Calculated properties

orthorhombic AgCuAs2S2 (Pmn21), -0.5% equibiaxial strain in (001)
functional: PBE
density of states N(E) averaged over approximately E_F ± 0.4 eV: 0.091 states/eV per atom
strain energy: 0.229 meV per atom
mean biaxial stress (tension positive): -0.340 GPa

monoclinic Nb2PtNiSi2 (P21/m)
functional: PBEsol
density of states N(E) averaged over approximately E_F ± 0.4 eV: 0.519 states/eV per atom

VSiC2 (P3m1), no spin
functional: PBE
density of states N(E) averaged over approximately E_F ± 0.4 eV: 0.557 states/eV per atom
ΔE with respect to the FM-initialized state: 6.75 meV per V atom

TiRuO4 (P21/c)
functional: rSCAN
density of states N(E) averaged over approximately E_F ± 0.4 eV: 0.392 states/eV per atom
spin polarization near the Fermi level: -72.54 %
maximum site-projected spin moment: 1.478 Bohr magnetons

thiospinel Co3S4, uniaxial [001] strain of -1.5%
functional: PBEsol
density of states N(E) averaged over approximately E_F ± 0.4 eV: 0.591 states/eV per atom
strain energy: 1.236 meV per atom
uniaxial stress σ (positive in tension): -2.069 GPa

monoclinic Hf8C3N3 (C2/m), ordered, space group C2/m, 33% unlike pairs
functional: PBEsol
density of states N(E) averaged over approximately E_F ± 0.4 eV: 0.435 states/eV per atom

monoclinic Zr2CN (C2/m), uniaxial [010] strain of -2.4%
functional: revPBE
density of states N(E) averaged over approximately E_F ± 0.4 eV: 0.279 states/eV per atom

hexagonal MgCo6Ga6 (P6/mmm)
functional: PBEsol
density of states N(E) averaged over approximately E_F ± 0.4 eV: 0.977 states/eV per atom
spin polarization near the Fermi level: -51.47 %
maximum site-projected spin moment: 0.606 Bohr magnetons

monoclinic FeCl2 (C2/m), in the unit cell of MnCl2
functional: r2SCAN
remark: doubtful
density of states N(E) averaged over approximately E_F ± 0.4 eV: 0.810 states/eV per atom

orthorhombic ZrRuCo5Ge6 (Cmm2)
functional: PBE
density of states N(E) averaged over approximately E_F ± 0.4 eV: 0.751 states/eV per atom

hexagonal Ta5N6 (P63/mcm), +4.5% equibiaxial strain in (10-10)
functional: PBEsol
density of states N(E) averaged over approximately E_F ± 0.4 eV: 0.291 states/eV per atom
strain energy: 79.04 meV per atom
mean biaxial stress (tension positive): 24.59 GPa

PdNi7Ge4Si4 (Pm), +2.25% biaxial strain in the (001) plane, other dimensions held
functional: PBEsol
density of states N(E) averaged over approximately E_F ± 0.4 eV: 0.347 states/eV per atom

W5MoN6 (Pmm2)
functional: PW91
density of states N(E) averaged over approximately E_F ± 0.4 eV: 0.494 states/eV per atom

trigonal CoAgCuPd (P3m1), +2.4% equibiaxial strain in (0001)
functional: PBE
density of states N(E) averaged over approximately E_F ± 0.4 eV: 0.812 states/eV per atom
spin polarization near the Fermi level: -59.75 %
maximum site-projected spin moment: 1.864 Bohr magnetons

cubic Ag3AsO4 (P-43n), in the unit cell of Ag3PO4
functional: PBEsol
density of states N(E) averaged over approximately E_F ± 0.4 eV: 0.305 states/eV per atom

Ti3Nb2Cr3N8 (Pm), +3.6% biaxial strain in the (010) plane, other dimensions held
functional: PBEsol
density of states N(E) averaged over approximately E_F ± 0.4 eV: 0.451 states/eV per atom
spin polarization near the Fermi level: 0.74 %
maximum site-projected spin moment: 2.050 Bohr magnetons
strain energy: 45.23 meV per atom
mean biaxial stress (tension positive): 19.82 GPa